First-principles data

| Crystal | Symmetry | System | Method | Remark | Result |
|---|---|---|---|---|---|
| gas-phase dissociative ionization e⁻ + AlH3(thf) → AlH2(thf) + H⁺ + 2 e⁻ | - | thf: tetrahydrofuran | B2GP-PLYP-D3(BJ)//ωB97X-D3(BJ) | not checked against measurements | 0 K thermochemical threshold energy 17.21 eV |
| gaseous TeO3 | - | name: tellurium trioxide | B2GP-PLYP-D3(BJ)//ωB97X-D3(BJ) | not checked against measurements | vertical IE 12.48 eV; adiabatic IE 12.03 eV; vertical electron affinity EA_v 2.39 eV; VDE (anion) 5.07 eV |
| Zn(C$_{2}$H$_{5}$)* → Zn* + C$_{2}$H$_{5}$* on Ni(111) | - | - | RPBE//rev-vdW-DF2 | - | transition-state energy relative to the adsorbed reactant 1.13 eV |
| amorphous InGaZnO$_{4}$ surface with OH at an areal density of 6.9 nm⁻² | - | N atom (bonded to 3 Si; accepting an H bond from O) of intact adsorbed trisilylamine, surface coverage 0.86 nm⁻² | r2SCAN+rVV10 | one small patch, and a learned potential made the glass; the surface is metastable, as it has a lower form; at best metastable, as a reacted form is lower | shortest N–Si bond length 1.72 angstrom; max. N-Si bond distance 1.87 angstrom; H-bond distance as acceptor, measured to the H on the donor O 1.85 angstrom; height along the surface normal, measured from the adsorbate-free slab's topmost heavy atom 0.9 angstrom |
| cubic InP | F$\bar{4}$3m, No. 216 | Pb-for-In substitution (Pb$_{In}$), BTE-RTA, T = 300 K, q = +1, n$_{def}$ = 1e20 cm⁻³, carrier-phonon scattering not included | PBEsol (partly with r2SCAN force constants) + T-matrix and Boltzmann transport | the same calculation in r2SCAN missed its lab check on dopants that give free carriers; the defect's scattering is probably a little low | frequency below which phonons carry 50% of the heat 1.2 THz; phonon mean free path at 50% cumulative thermal conductivity 320 nm |
| the aqueous reaction HF + Si(OH)(OSiH3)2(NHSiH3) → SiH3(NH2) + SiF(OH)(OSiH3)2 | - | undissociated molecules at 1 mol/L in pure water, no explicit solvent | LC-ωPBE-D3(BJ)/SMD//B3LYP-D4 | checked against only a few measurements; the continuum hydrates HF too weakly | ΔG$_{rxn}$ at 25 °C -60.1 kJ/mol |
| pair of neutral Br and I atoms in vacuum | - | lowest electronic state found, relative to the separated-atom limit | scalar-relativistic MP2 | not checked against measurements | energy relative to the separated atoms at R = 1.3 Å 69.27 eV; energy relative to the separated atoms at R = 1.4 Å 46.20 eV; energy relative to the separated atoms at R = 1.5 Å 30.17 eV; energy relative to the separated atoms at R = 1.6 Å 19.09 eV; energy relative to the separated atoms at R = 1.8 Å 6.356 eV; energy relative to the separated atoms at R = 2 Å 0.684 eV |
| homogeneous gas reaction in which HfI$_{4}$ and AlH$_{3}$ swap ligands to yield HfHI$_{3}$ and AlH$_{2}$I | - | - | collision-limit rate theory on CCSD(T)//ωB97X-D3(BJ) | not checked against measurements; no saddle was found, and the real rate may be far lower | log10 of an upper limit on the rate constant (cm³ molecule⁻¹ s⁻¹) at 100 °C in the high-pressure limit -13.8; log10 of an upper limit on the rate constant (cm³ molecule⁻¹ s⁻¹) at 200 °C in the high-pressure limit -12.4; log10 of an upper limit on the rate constant (cm³ molecule⁻¹ s⁻¹) at 300 °C in the high-pressure limit -11.4; log10 of an upper limit on the rate constant (cm³ molecule⁻¹ s⁻¹) at 400 °C in the high-pressure limit -10.7 |
| diamond cubic Si | - | substitutional Ir impurity (Ir$_{Si}$), charge 0, spin 1/2, about C3v symmetry, nucleus: Ir with 4 Si at 2.31 to 2.34 Å, part of the defect and with the most spin | DFT-HSE06 | - | net unpaired spin inside the atomic Voronoi polyhedron 0.251 electrons; s contribution to the site's PAW-sphere spin magnetisation 0.001 electrons; p-projected spin magnetization within the atom's PAW sphere 0.022 electrons; d contribution to the site's PAW-sphere spin magnetisation 0.094 electrons |
| adlayer of RuCp on Ru(10-11) | - | periodic surface cell of 1.59 square nanometres | r2SCAN+rVV10//rev-vdW-DF2 | not checked against measurements | average formation energy per adsorbate at a coverage of 0.6 nm⁻², relative to bulk Ru and gas-phase CH$_{4}$ and H$_{2}$ 4.77 eV; average formation energy per adsorbate at a coverage of 1.3 nm⁻², relative to bulk Ru and gas-phase CH$_{4}$ and H$_{2}$ 4.79 eV; average formation energy per adsorbate at a coverage of 1.9 nm⁻², relative to bulk Ru and gas-phase CH$_{4}$ and H$_{2}$ 4.85 eV; average formation energy per adsorbate at a coverage of 2.5 nm⁻², relative to bulk Ru and gas-phase CH$_{4}$ and H$_{2}$ 4.86 eV; average formation energy per adsorbate at a coverage of 3.2 nm⁻², relative to bulk Ru and gas-phase CH$_{4}$ and H$_{2}$ 4.97 eV; average formation energy per adsorbate at a coverage of 3.8 nm⁻², relative to bulk Ru and gas-phase CH$_{4}$ and H$_{2}$ 5.04 eV |
| gaseous WF2Cl2 | - | name: dichlorodifluorotungsten | r2SCAN-D4//ωB97X-D3(BJ) | not checked against measurements | vertical IE 8.42 eV; adiabatic IE 7.99 eV; vertical electron affinity EA_v 0.90 eV; adiabatic EA 2.33 eV; VDE (anion) 2.57 eV |
| CH$_{3}$I adsorbate on Mo(321) | - | - | detailed balance with unit sticking on RPBE//rev-vdW-DF2 | the same calculation in rev-vdW-DF2 missed its lab check on binding energies | log₁₀ of the desorption rate coefficient in s⁻¹ at 200 °C 8.6; log₁₀ of the desorption rate coefficient in s⁻¹ at 300 °C 9.7; log₁₀ of the desorption rate coefficient in s⁻¹ at 400 °C 10.4 |
| slab of GaN with SiO$_{2}$-covered polar faces | - | Ga atom (bonded to 3 N at 1.89 to 2.00 Å and 1 O at 2.01 Å; 2.2 Å from the defect's centre; 0.4 Å into the GaN from the interface at the N face (000-1) of GaN) at interstitial H (charge +1; 2.5 Å into the GaN from the interface at the N face (000-1) of GaN) in a stack | HSE06 ΔSCF | atoms' shifts narrowly missed their lab check; one small model of the interface | ΔBE(Ga 2p) vs. the interior average of defect-free GaN 1.50 eV |
| otherwise clean Si(001)-2×1 with one C atom in the nearest like top site not bonded to the site | - | reaction SiH2Cl* → SiH2* + Cl* (decomposition of an adsorbed fragment; the group's Cl moves to a surface Si atom that is three or more bonds from its site, and its Si atom bonds to a surface Si atom that is two bonds from its site) at the two atoms of one dimer (Si-SiH2Cl and Si-Cl), 2.36 nm² simulation cell | HSE06-D3(BJ)//r2SCAN+rVV10 | not checked against measurements | ΔE$_{rxn}$, product at the best site found -0.79 eV |
| interstitially incorporated O$_{2}$ molecule in amorphous-phase Ga$_{2}$O$_{3}$ | - | void-adjacent site where it sits as triplet O$_{2}$ in charge state 0, neither O bonded to a metal | DFT-HSE06 | a learned potential made the glass; not checked against measurements, and a related check on crystals missed; one site in one model | defect correlation energy U_eff 0.33 eV |
| vacant Zr site on the Al/Zr-terminated (111) facet of ZrAl (structure type CrB) | - | unreconstructed, termination with the lowest surface energy | DFT-PBEsol | the same calculation in r2SCAN missed its lab check on pure metals' adatoms; its lowest form is Al vacancy plus Al on Zr's site | hopping barrier along [10$\bar{1}$] 1.76 eV; diffusion activation energy parallel to [10$\bar{1}$], including the defect formation energy, for the stoichiometric crystal at 300 °C 2.53 eV; migration barrier along [10$\bar{1}$] relative to the lowest metastable state on the path 1.43 eV |
| a-Si$_{3}$N$_{4}$ surface bearing 4.3 NH$_{2}$ groups and 4.3 NH groups per nm² | - | reaction N-H* + SiMe2Cl2 → N-SiMe2Cl* + HCl (SiMe2Cl2 = dichlorodimethylsilane), 1.16 nm² periodic slab model | rev-vdW-DF2//r2SCAN+rVV10 | r2SCAN+rVV10 missed its lab check on barriers; its edge-sharing tetrahedra may be unusually reactive; one patch of a glass that a learned potential made; the slab has a lower form | activation barrier from the adsorbed state 0.58 eV; E$_{TS}$ − E(separated reactants) 0.06 eV |
| wurtzite CdS | P6$_{3}$mc, No. 186 | N in an interstitial position (N$_{i}$) | r2SCAN+rVV10 | - | net atomic charge of N from Bader analysis, defect charge state +1 -1.20 e; net atomic charge of N from Bader analysis, defect charge state 0 -1.17 e; net atomic charge of N from Bader analysis, defect charge state -1 -1.26 e |
| CF$_{3}$CCHC(CF$_{2}$)O(ads) → CF$_{2}$CCHC(CF$_{2}$)O(ads) + F(ads) on Al-terminated θ-phase CuAl$_{2}$(001) | - | - | harmonic transition-state theory on optB88-vdW//rev-vdW-DF2 | the same calculation in rev-vdW-DF2 missed its lab check on barriers; the barrier may be far too high, as the path may not begin at the reactant's lowest pose | lg(k$_{fwd}$/s⁻¹) at 200 °C 6.6; lg(k$_{fwd}$/s⁻¹) at 300 °C 7.7; lg(k$_{fwd}$/s⁻¹) at 400 °C 8.4; log10 of the backward rate constant in site⁻¹ s⁻¹ at 300 °C and unit coverages -5.8 |
| amorphous HfO2 with 6.7 OH per nm² | - | reaction O-H* + Hf(NMe2)4 → O-Hf(NMe2)3* + HNMe2 (Hf(NMe2)4 = tetrakis(dimethylamido)hafnium) at a full inhibitor layer of benzenethiol (bound by PhSH + OH* → C6H5S* + H2O; 4.2 per nm²), 1.19 nm² cell, gas at 10 Pa | transition-state theory on optB88-vdW//r2SCAN+rVV10 | not checked against measurements; from a constrained structure, not a true saddle; one patch of a glass that a learned potential made; with estimated vibrations | log10[k(250 °C)/s⁻¹] for the adsorbed precursor state reacting -19.3 |
| gas-phase dissociative ionization e⁻ + In(hmds) → In + hmds⁺ (rearranged) + 2 e⁻ | - | hmds: bis(trimethylsilyl)amido | ωB97M-V//ωB97X-D3(BJ) | not checked against measurements | 0 K thermochemical threshold energy 9.06 eV |
| Ta$_{3}$N$_{5}$ | Cmcm, No. 63 | O-for-N substitution (O$_{N}$), 8f position, CN = 3 (Ta), average neighbour distance 2.01 Å | r2SCAN with HSE06 band edges + a hydrogenic model with r2SCAN's band mass | this method missed its lab check | (+1/0) thermodynamic transition level above the valence band edge 2.27 eV; (+1/0) thermodynamic transition level below the conduction band edge 0.00 eV |
| Ir(111)-(2×2) with 0.25 ML of O in fcc sites | - | O atom (in C3H5O; bonded to C, and to Ir of the surface) of reacted EtCOOH (split into C3H5O (on Ir and O) and OH (on Ir)), surface coverage 0.98 nm⁻² | r2SCAN ΔSCF on r2SCAN+rVV10 geometries | not checked against measurements; other products may be lower | core-level O 1s binding-energy shift (relative to O bonded to C in gaseous EtCOOH, after adding the adsorbate-free surface's work function) -1.25 eV; initial-state part of the O 1s shift (relative to O bonded to C in gaseous EtCOOH, after adding the adsorbate-free surface's work function) 2.08 eV; final-state (screening) part of the O 1s shift (relative to O bonded to C in gaseous EtCOOH, after adding the adsorbate-free surface's work function) -3.33 eV |
| N-doped amorphous Ga-Zn-O (one N_O, Ga:Zn = 5:1) | - | O site, d(Ga–O) = 1.83, 1.86, 1.93 Å in the defect-free cell, E$_{F}$ = E$_{CBM}$, chemical potentials from ½N$_{2}$ and ½O$_{2}$ | HISS | a learned potential made the glass; not checked against measurements, and a related check on crystals missed; a single hole may be bound too weakly; one site in one model | defect formation energy E^f[X^q] for q = 0 4.39 eV |